DFT results

Compound & Space group & Case & Method & Result \\
\hline
Sr$_3$Li$_4$As$_2$P$_2$ & Immm, #71 & - & r²SCAN & energy above hull 0.0 meV/atom; cohesive energy 3.32 eV/atom; density 3.66 g/cm³ \\
Ga$_9$Cu$_2$Sc$_3$ & Immm, #71 & - & r²SCAN & formation energy -0.44 eV/atom \\
Ta$_6$BaCsCl$_{18}$ & P$\bar{3}$1c, #163 & - & r2SCAN+rVV10 & electrons per atom (filled shells, Cs 5p) 6.0; band centre from the Fermi level (filled shells, Cs 5p) -8.58 eV; electrons per atom (filled shells, Ba 5p) 6.0; band centre from the Fermi level (filled shells, Ba 5p) -13.15 eV; electrons per atom (filled shells, Ta 5d) 3.5; band centre from the Fermi level (filled shells, Ta 5d) -3.46 eV \\
CoBa$_3$Sb$_2$O$_9$ & P$\bar{3}$m1, #164 & - & r2SCAN+U & quadrupole coupling size (Sb) 66.0 MHz; highest NQR line (Sb) 19.8 MHz \\
AgPdMg$_4$ & P4/mmm, #123 & - & r²SCAN & interband ε2 (3 eV) 7.3; interband ε2 (5 eV) 2.4 \\
Zn$_3$Pd$_2$Sr$_3$ & Cmcm, #63 & - & r²SCAN & unscreened plasma energy of free electrons 3.18 eV; least unscreened plasma energy over polarisations 2.31 eV; lowest plasmon 6.46 eV; plasmonic quality −ε1/ε2 at 633 nm 0.52; sunlight absorbed by an opaque piece 35 %; daylight through a 10 nm film 34 % \\
RhNb$_5$ & Cmmm, #65 & - & r²SCAN & width of hyperbolic range 0.00 eV; mean interband ε2 from 800 to 2500 nm 65 \\
Zn$_6$Ag$_6$Sr & Immm, #71 & - & r²SCAN & nearest neighbours (Zn–Zn) 2.58 Å; nearest neighbours (Ag–Zn) 2.70 Å; nearest neighbours (Ag–Ag) 2.76 Å; nearest neighbours (Sr–Ag) 3.23 Å \\
ThCu$_2$Ba$_2$Se$_5$ & C2/m, #12 & - & r2SCAN+rVV10 shifted to the HSE06 gap & theoretical onset above band gap 0.20 eV; onset of direct absorption at 10 per μm 3.02 eV; direct absorption at 589 nm 2.5 per μm; efficiency of an ideal solar cell 0.5 μm thick by direct absorption 23.3 % \\
PtIrMgB & Amm2, #38 & 193Ir Mössbauer spectrum & r²SCAN & isomer shift against Ir metal (Ir) -0.14 mm/s \\
Ga$_3$Zn$_4$CuCa$_2$ & P$\bar{4}$m2, #115 & - & r²SCAN & nearest neighbours (Zn–Ga) 2.47 Å; nearest neighbours (Cu–Zn) 2.49 Å; nearest neighbours (Ca–Ga) 3.19 Å \\
Sb2SeBr & R-3m & - & r2SCAN+rVV10 & hole mass (in the ab plane) 0.27 m_e \\